DFT results

Task: estimate the PBEsol result for Ag2CdI4 (silver cadmium iodide) (I-42m).
Answer: volume 36.1 Å³/atom

Q: What does vdW-DF-C09 give for ordered Hg0.2Zn0.8Te (R3m) (+3% uniaxial strain along [1-100])?
A: The calculated smallest direct gap is 0.525 eV.

Q: What does r²SCAN give for ordered Mg0.25Cd0.75Se0.25Te0.75 (P3m1) (+1.5% uniaxial strain along [11-20], other dimensions held) (remark: without LO-TO splitting)?
A: The highest zone-center phonon is 258 cm-1.

Q: What does HSE06 give for L10 MnPd (+1% biaxial strain in the (001) plane, other dimensions held)?
A: The calculated band gap is 0.00 eV.